First-principles data

Task: estimate the r²SCAN+rVV10 result for ZrSrBaS4 (#107).
Answer: rate of change of the band gap with pressure -27.6 meV/GPa, calculated slope of E_g versus the natural logarithm of volume 1.76 eV, calculated direct-gap volume deformation potential a_V 2.13 eV and bulk modulus under hydrostatic loading 63.8 GPa

Q: What does r2SCAN give for In5PtMg8 (#119)?
A: The Pt 5d PDOS per atom integrated over occupied states is 9.4, the Pt 5d-band center vs. E_F (occupied states) is -3.63 eV, the In 5s PDOS per atom integrated over occupied states is 1.5, the In 5s-band center vs. E_F (occupied states) is -5.59 eV, the In 5p PDOS per atom integrated over occupied states is 2.9 and the In 5p-band center vs. E_F (occupied states) is -2.83 eV.

Q: What does r2SCAN give for KAsH2 (#59)?
A: The shortest As–H distance is 1.52 Å and the shortest K–H distance is 2.87 Å.

Q: What does r²SCAN+rVV10 give for Y2BiSb (I41/amd) (remark: metallic, and in good metals electrons carry most of the heat)?
A: The bulk modulus divided by modulus of rigidity is 1.62, the longitudinal sound velocity v_L is 4.06 km/s, the transverse acoustic velocity is 2.37 km/s, the mean sound speed is 2.63 km/s, the Debye temperature T_D is 251 K and the lower limit of lattice thermal conductivity is 0.50 W m-1 K-1.

Q: What does r2SCAN give for BaAuGe (P213) (remark: metallic, and in good metals electrons carry most of the heat)?
A: The bulk modulus divided by modulus of rigidity is 2.79, the longitudinal sound velocity v_L is 3.21 km/s, the transverse acoustic velocity is 1.58 km/s, the mean sound speed is 1.78 km/s, the Debye temperature T_D is 175 K and the lower limit of lattice thermal conductivity is 0.39 W m-1 K-1.

Q: What does r2SCAN give for ordered V2W2.5Mo0.5 (#123)?
A: The width of the photon-energy range with hyperbolic dispersion is 0.00 eV and the mean imaginary part of the interband dielectric function from 800 to 2500 nm is 32.

Task: estimate the r2SCAN result for NiAl3 (P42/n).
Answer: Ni 3d contribution to N(E_F) in states per eV per Ni atom 0.29 and Al 3p contribution to N(E_F) in states per eV per Al atom 0.25

Q: What does r2SCAN give for Al4Ag2Sc3 (#12)?
A: The main component V_zz of the EFG tensor at Ag is 9.86 ×10²¹ V/m² and the EFG asymmetry (Ag) is 0.14.

Q: What does r²SCAN+U give for K2LiMnCO7P (#11)?
A: The heat of formation is -2.23 eV/atom.

Task: estimate the r2SCAN result for AlMg11La (#12).
Answer: mean Bader charge on lanthanum atoms 1.11 e, mean Bader charge on magnesium atoms 0.76 e and mean Bader charge on aluminum atoms -5.04 e

In experiments on B4C (R-3m), the band gap is 2.09 eV (boron carbide, exact stoichiometry not stated; later revised value).
Task: estimate the HSE06 result for tetraboron carbide (B4C) (#1).
Answer: calculated band-gap energy 0.00 eV

Task: estimate the r2SCAN result for Hf3SiC2 (#194).
Answer: reflectance at 450 nm 50 %, reflectance at 550 nm 52 %, reflectance at 633 nm 55 % and reflectance at 650 nm 55 %